Calculated properties

r2SCAN gives a (11-20)-oriented surface of delafossite AlCuO2 [R-3m, no. 166] (film 7.1 angstroms in thickness) an IP of 4.60 eV. r2SCAN gives a (100)-oriented surface of AgO2Rb [Cmcm, no. 63] (film 4.6 angstroms in thickness) an IP of 3.67 eV. MS1 gives a (010)-oriented surface of BaN6 [P21/m, no. 11] (film 10.8 angstroms in thickness) an IP of 5.28 eV. HSE12s predicts that a (010)-oriented surface of Li2Na2NpO5 [Cm, no. 8] (film 6.7 angstroms in thickness) has an IP of 5.56 eV. r2SCAN gives a (11-20)-oriented surface of AcKSeTe [R3m, no. 160] (film 7.0 angstroms in thickness) an IP of 4.20 eV. rVV10 predicts that a sheet of Sn2ZrF8 [C2/m] (1 layer) has an IP of 6.70 eV. r2SCAN gives a (110)-oriented surface of ordered TlBr0.8I0.2 [C2/m, no. 12] (film 8.9 angstroms in thickness) an IP of 5.64 eV. HSE06 gives a (010)-oriented surface of AlGaSSe2 [Cc, no. 9] (film 17.2 angstroms in thickness) an IP of 6.58 eV. r2SCAN+D3(BJ) gives a (11-20)-oriented surface of Ca2MgO3 [P-3m1, no. 164] (film 9.7 angstroms in thickness) an IP of 4.00 eV. r2SCAN predicts that a (110)-oriented surface of NiO4Ta [I41md, no. 109] (film 7.0 angstroms in thickness) has an IP of 7.59 eV. LDA predicts that the (11-20) surface of RbBrF6 [R-3m] (11.7 Å film) has an IP of 8.43 eV. HSE06 gives the (100) surface of PbSnS2 [Pmmn] (4.1 Å film) an IP of 5.21 eV. MS1 gives a (11-20)-oriented surface of Ca2SnTe3 [P-3m1, no. 164] (film 13.4 angstroms in thickness) an IP of 4.31 eV. PBEsol predicts that a (10-10)-oriented surface of CdSe4Sn3 [R-3m, no. 166] (film 4.8 angstroms in thickness) (remark: doubtful: the cells may differ in a second way, such as a distortion that only some of them made, so their differences needn't come from the stated change) has an IP of 4.58 eV. BLYP predicts that a (001)-oriented surface of O5Sc2Ti [Cmcm, no. 63] (film 20.0 angstroms in thickness) has an IP of 7.09 eV. LDA gives the (100) surface of LiMgBN2 [I-4m2] (3.8 Å film) an IP of 5.01 eV. r2SCAN predicts that a (11-20)-oriented surface of FLaS [P-6m2, no. 187] (film 4.1 angstroms in thickness) has an IP of 6.97 eV. LDA gives a (001) film of PbF3 (about 9 Å thick) an IP of 8.61 eV. r2SCAN predicts that a (110)-oriented surface of BiCaIO2 [Cmcm, no. 63] (film 20.9 angstroms in thickness) has an IP of 5.57 eV. HSE06 gives a (11-20)-oriented surface of BaO6RuV [P312, no. 149] (film 10.2 angstroms in thickness) (remark: not the ground state) an IP of 6.46 eV. r2SCAN+SOC gives a (010)-oriented surface of SScSe [P-1, no. 2] (film 9.6 angstroms in thickness) an IP of 5.86 eV. r2SCAN predicts that the (11-20) surface of CsPbTlBr6 [P312] (11.3 Å film) has an IP of 6.67 eV. BEEF-vdW gives a (110)-oriented surface of Ca3H2Pb [Cmcm, no. 63] (film 13.9 angstroms in thickness) an IP of 3.12 eV. AM05 predicts that a (100)-oriented surface of ordered GaP0.8As0.2 [I-4m2, no. 119] (film 7.8 angstroms in thickness) has an IP of 5.04 eV.